Simulation summary

Sr<sub>2</sub>SbI (No. 166) | r2SCAN+rVV10 | shear modulus 16 GPa | modulus of elasticity in tension 40 GPa